DFT results

compound; symmetry; case; functional; formation energy [eV per atom]; lab value
orthorhombic Ge1 In1 N3 Sn1; Pmn21; spin-unpolarized; r2SCAN+rVV10; -0.1; -
tetragonal Cr3 Ni4 V9; P42/mmc; -; r2SCAN meta-GGA; -0.1; -
TiMo4Ga2; P-1; -; r2SCAN meta-GGA; -0.2; -
orthorhombic Pd2 S1; Immm; -; r2SCAN+rVV10; -0.1; -
tetragonal Ag2 Ge1 Te4 Zn1; I-42m; -; r2SCAN+rVV10; -0.2; -
monoclinic Ge1 O6 W2; P21/c; -; r2SCAN meta-GGA; -2.0; -
trigonal C1 Cu2 Sc1 W1; P3; -; r2SCAN meta-GGA; -0.1; -
trigonal Rh2 Sb1 Te6; P-31m; -; r2SCAN meta-GGA; -0.3; -
orthorhombic Au3 Ni2 Y1; Imm2; -; r2SCAN meta-GGA; -0.4; -
LaYMo2N6; C2/c; -; r2SCAN meta-GGA; -1.1; -
Bi2O3; P21/c; -; r2SCAN meta-GGA; -1.3; formation enthalpy -578 kJ/mol (298 K)
rhombohedral Nb3 U1; R-3m; -; r2SCAN meta-GGA; 0.0; -
Cu3VS3; Cmm2; -; r2SCAN+rVV10; -0.6; -
orthorhombic Ba1 Ir1 Te3; Pnma; -; r2SCAN+rVV10; -0.9; -
ZnScInSe4; R3m; -; r2SCAN+rVV10; -1.1; -
rhombohedral Co6 Ge1 In3 Rh2 Ti4; R-3m; -; r2SCAN meta-GGA; -0.4; -
triclinic Au1 Hf1 O5 Sc1; P1; -; r2SCAN meta-GGA; -2.7; -
hexagonal Ge1 N3 Ti4; P63/mmc; -; r2SCAN meta-GGA; -1.6; -
monoclinic As5 Nb1 Ti3; C2/m; -; r2SCAN+rVV10; -0.8; -
triclinic B1 Cu2 Nb2; P-1; -; r2SCAN meta-GGA; -0.3; -
cubic Bi2Se3 (bismuth triselenide); Fd-3m; -; r2SCAN+D4; -0.2; Bi2Se3 (R-3m): formation enthalpy -139.95 kJ/mol
triclinic Ba1 Ir2 O5; P-1; -; r2SCAN meta-GGA; -1.4; -
SrCuN; P4/mmm; no spin; r2SCAN meta-GGA; -0.5; -
cubic Cu2 O7 Th2; Fd-3m; -; r2SCAN+U; -2.3; -